Calculated properties

Q: What does r2SCAN give for tetragonal SnZr₃O₈ (P-4m2)?
A: The modulus of elasticity in shear is 30 GPa and the modulus of elasticity is 86 GPa.

Task: estimate the r2SCAN result for HfRu8Si7 (R3).
Answer: modulus of elasticity in shear 100 GPa and modulus of elasticity 259 GPa

Task: estimate the r2SCAN result for tetragonal Ga₃Mg₃LiTe₈ (P-4).
Answer: modulus of elasticity in shear 15 GPa and modulus of elasticity 40 GPa

Q: What does r2SCAN give for hexagonal Zn₁₁LuLa₁₁GeSi₁₂ (P-6m2)?
A: The modulus of elasticity in shear is 63 GPa and the modulus of elasticity is 151 GPa.

Task: estimate the r2SCAN+rVV10 result for NaSb2Te4 (R-3m).
Answer: modulus of elasticity in shear 15 GPa and modulus of elasticity 38 GPa

Q: What does r2SCAN+rVV10 give for orthorhombic Zn₂CdO₃ (Cmc2₁)?
A: The modulus of elasticity in shear is 29 GPa and the modulus of elasticity is 82 GPa.

Task: estimate the r2SCAN result for Mg6Cu16Si7-type Ni₁₆Zr₆Ge₇.
Answer: modulus of elasticity in shear 91 GPa and modulus of elasticity 236 GPa

Task: estimate the r2SCAN result for orthorhombic Ta₅HfN₁₀ (Amm2).
Answer: modulus of elasticity in shear 91 GPa and modulus of elasticity 243 GPa

Q: What does r2SCAN+rVV10 give for tetragonal AlZnPt₂ (P4/mmm)?
A: The modulus of elasticity in shear is 81 GPa and the modulus of elasticity is 215 GPa.

Task: estimate the r2SCAN result for Be2Al3As3Te2 (R3m).
Answer: modulus of elasticity in shear 43 GPa and modulus of elasticity 107 GPa

Task: estimate the r2SCAN+rVV10 result for monoclinic Hf₄Lu₂BaS₁₂ (C2/m).
Answer: modulus of elasticity in shear 20 GPa and modulus of elasticity 48 GPa

Q: What does r2SCAN+U+rVV10 give for orthorhombic CuGeO₃ (Pmmn)?
A: The modulus of elasticity in shear is 33 GPa and the modulus of elasticity is 86 GPa.

Task: estimate the r2SCAN result for YAu3 (I4/mmm).
Answer: modulus of elasticity in shear 20 GPa and modulus of elasticity 56 GPa

Q: What does r2SCAN give for orthorhombic Rh₄Hf₃Si₄ (Immm)?
A: The modulus of elasticity in shear is 98 GPa and the modulus of elasticity is 253 GPa.

Q: What does r2SCAN give for hexagonal Pd₃W (P6₃/mmc)?
A: The modulus of elasticity in shear is 90 GPa and the modulus of elasticity is 240 GPa.

Q: What does r2SCAN give for Ti7Al13 (P4/mmm)?
A: The modulus of elasticity in shear is 82 GPa and the modulus of elasticity is 199 GPa.

Q: What does r2SCAN+U give for triclinic W₈Cu₈BiBa₁₅O₄₈ (P1)?
A: The modulus of elasticity in shear is 56 GPa and the modulus of elasticity is 146 GPa.

Q: What does r2SCAN give for monoclinic Nb₄Sn₇O₂₄ (P2/m)?
A: The modulus of elasticity in shear is 85 GPa and the modulus of elasticity is 219 GPa.

Task: estimate the r2SCAN result for monoclinic Se₄O₇ (P2₁).
Answer: modulus of elasticity in shear 12 GPa and modulus of elasticity 29 GPa

Q: What does r2SCAN give for hexagonal Ti₁₀Li₅B₂₄ (P6/mmm)?
A: The modulus of elasticity in shear is 68 GPa and the modulus of elasticity is 161 GPa.

Task: estimate the r2SCAN+rVV10 result for tetragonal SnPt₂Hf₂Ge (P-4m2).
Answer: modulus of elasticity in shear 72 GPa and modulus of elasticity 189 GPa

Task: estimate the r2SCAN result for hexagonal Re₄VC₃ (P-6m2).
Answer: modulus of elasticity in shear 244 GPa and modulus of elasticity 605 GPa

Task: estimate the r2SCAN+U result for monoclinic Mn₄Mg₃₅GeO₄₀ (Cm).
Answer: modulus of elasticity in shear 119 GPa and modulus of elasticity 286 GPa

Q: What does r2SCAN give for Pd3Au (P63/mmc)?
A: The modulus of elasticity in shear is 45 GPa and the modulus of elasticity is 124 GPa.

Q: What does r2SCAN+rVV10 give for rhombohedral AlKTe₂ (R3)?
A: The modulus of elasticity in shear is 5 GPa and the modulus of elasticity is 13 GPa.

Task: estimate the r2SCAN result for triclinic Zr₅Mg₂O₁₂ (P1).
Answer: modulus of elasticity in shear 83 GPa and modulus of elasticity 217 GPa

Q: What does r2SCAN give for monoclinic Cu₃AsSe₂S₂ (C2)?
A: The modulus of elasticity in shear is 30 GPa and the modulus of elasticity is 80 GPa.

Task: estimate the r2SCAN+U result for triclinic Lu₂CoS₂O₁₄Te₂ (P-1).
Answer: modulus of elasticity in shear 28 GPa and modulus of elasticity 70 GPa

Q: What does r2SCAN+U+rVV10 give for trigonal Co₅O₈ (P-3m1)?
A: The modulus of elasticity in shear is 60 GPa and the modulus of elasticity is 153 GPa.

Task: estimate the r2SCAN result for tetragonal CoMgGe (P4/nmm).
Answer: modulus of elasticity in shear 57 GPa and modulus of elasticity 142 GPa

Q: What does r2SCAN give for trigonal Zn₈Li₁₀N₉ (P31m)?
A: The modulus of elasticity in shear is 89 GPa and the modulus of elasticity is 215 GPa.

Q: What does r2SCAN give for triclinic Ti₃CuBiCa₃O₁₂ (P1)?
A: The modulus of elasticity in shear is 89 GPa and the modulus of elasticity is 226 GPa.